DFT results

1. wurtzite Al0.75Sc0.25N with Mg on 2.08% of the cation sites and Si on 2.08% of the cation sites, stress-free, one quasi-random Al34Sc12SiMgN48 cell, uniform polarization reversal through the layered hexagonal structure: r²SCAN+rVV10 (remark: this method missed its lab check; real films switch at far lower fields) intrinsic coercive field from the maximum slope of the switching path, forward 17.5 MV/cm, backward intrinsic coercive field (maximum-slope estimate from the switching path) 16.7 MV/cm
2. orthorhombic Pca2₁ ZrO2, (011) film, +1% biaxial strain, homogeneous switching via Pbcm with O crossing the cation planes: PBEsol (remark: the same calculation in r2SCAN+rVV10 missed its lab check; real films switch at far lower fields) intrinsic coercive field from the maximum slope of the switching path, forward 14.3 MV/cm, backward intrinsic coercive field (maximum-slope estimate from the switching path) 14.3 MV/cm
3. Pca2₁ Hf0.75Zr0.25O2 with 6.25% Ti on the cation sites, cell relaxed to zero stress, single Hf23Zr7Ti2O64 SQS, all units switched together through Pbcm, oxygen penetrating the cation planes: r²SCAN+rVV10 (remark: this method missed its lab check; real films switch at far lower fields) intrinsic coercive field from the maximum slope of the switching path, forward 15.7 MV/cm, backward intrinsic coercive field (maximum-slope estimate from the switching path) 15.7 MV/cm
4. Pca2₁ HfO2 with Ba on 3.12% and W on 3.12% of the cation sites, σ = 0, Hf30BaWO64 SQS (one configuration), homogeneous P reversal through P4_2/nmc: r2SCAN (remark: the same calculation in r2SCAN+rVV10 missed its lab check; the tetragonal structure is distorted; real films switch at far lower fields) intrinsic coercive field from the maximum slope of the switching path, forward 10.6 MV/cm, backward intrinsic coercive field (maximum-slope estimate from the switching path) 10.8 MV/cm
5. wurtzite AlN co-doped with Mg (16.7% of cation sites) and Hf (16.7% of cation sites), uniform switching path through layered-hexagonal, (0001) film, ε_biax = -1%, one quasirandom Al32Mg8Hf8N48 cell: r²SCAN+rVV10 (remark: this method missed its lab check; real films switch at far lower fields) intrinsic coercive field from the maximum slope of the switching path, forward 28.4 MV/cm, backward intrinsic coercive field (maximum-slope estimate from the switching path) 27.9 MV/cm
6. wurtzite GaN with Mg on 12.5% of the cation sites and Mo on 4.17% of the cation sites, stress-free, one quasi-random Ga40Mg6Mo2N48 cell, uniform polarization reversal through the layered hexagonal structure: r2SCAN (remark: the same calculation in r2SCAN+rVV10 missed its lab check; real films switch at far lower fields) intrinsic coercive field from the maximum slope of the switching path, forward 30.9 MV/cm, backward intrinsic coercive field (maximum-slope estimate from the switching path) 31.4 MV/cm
7. polar orthorhombic (Pca21) Hf0.5Zr0.5O2 with Ba on 6.25% of the cation sites and Nb on 12.5% of the cation sites, stress-free, one quasi-random Hf13Zr13Nb4Ba2O64 cell, uniform polarization reversal with oxygen crossing the cation planes, through Pbcm: LDA (remark: the same calculation in r2SCAN+rVV10 missed its lab check; real films switch at far lower fields) intrinsic coercive field from the maximum slope of the switching path, forward 14.3 MV/cm, backward intrinsic coercive field (maximum-slope estimate from the switching path) 15.6 MV/cm
8. wurtzite AlN co-doped with Mg (8.33% of cation sites) and Ge (8.33% of cation sites), zero external stress, single Al40Mg4Ge4N48 SQS cell, concerted ferroelectric switching via layered hexagonal geometry: r²SCAN+rVV10 (remark: this method missed its lab check; real films switch at far lower fields) intrinsic coercive field from the maximum slope of the switching path, forward 31.1 MV/cm, backward intrinsic coercive field (maximum-slope estimate from the switching path) 30.8 MV/cm
9. wurtzite GaN co-doped with Mg (12.5% of cation sites) and Ge (12.5% of cation sites), zero external stress, single Ga36Mg6Ge6N48 SQS cell, concerted ferroelectric switching via layered hexagonal geometry: r²SCAN+rVV10 (remark: this method missed its lab check; real films switch at far lower fields) intrinsic coercive field from the maximum slope of the switching path, forward 40.0 MV/cm, backward intrinsic coercive field (maximum-slope estimate from the switching path) 40.1 MV/cm
10. Pca2₁ Hf0.5Zr0.5O2 with Ge on 6.25% and Ti on 6.25% of the cation sites, cell relaxed to zero stress, single Hf14Zr14Ge2Ti2O64 SQS, all units switched together through Pbcm, oxygen penetrating the cation planes: r²SCAN+rVV10 (remark: this method missed its lab check; real films switch at far lower fields) intrinsic coercive field from the maximum slope of the switching path, forward 16.1 MV/cm, backward intrinsic coercive field (maximum-slope estimate from the switching path) 16.1 MV/cm
11. polar orthorhombic (Pca21) Hf0.25Zr0.75O2 with Ti on 6.25% of the cation sites, stress-free, one quasi-random Zr23Hf7Ti2O64 cell, uniform polarization reversal through the tetragonal structure: r2SCAN (remark: the same calculation in r2SCAN+rVV10 missed its lab check; real films switch at far lower fields) intrinsic coercive field from the maximum slope of the switching path, forward 9.3 MV/cm, backward intrinsic coercive field (maximum-slope estimate from the switching path) 11.4 MV/cm
12. polar orthorhombic (Pca21) HfO2 with Gd on 6.25% of the cation sites and compensating vacancies on 1.56% of the O sites, biaxially strained (+1%) (001) film, single Hf30Gd2O63 SQS, coherent polarization reversal through the tetragonal structure: LDA (remark: the same calculation in r2SCAN+rVV10 missed its lab check; the tetragonal structure is no minimum here, so the path may pass by others; real films switch at far lower fields) intrinsic coercive field from the maximum slope of the switching path, forward 13.7 MV/cm, backward intrinsic coercive field (maximum-slope estimate from the switching path) 12.6 MV/cm